DFT results

When a two-dimensional structure of BiSF (Pnma) (3-layer slab) is calculated with rVV10, the CBM effective mass is 0.36 mₑ.

When ordered Sn₀.₅Ge₀.₂₅Si₀.₂₅O₂ (P2/m) is calculated with DFT (PBEsol), the CBM effective mass is 0.23 mₑ.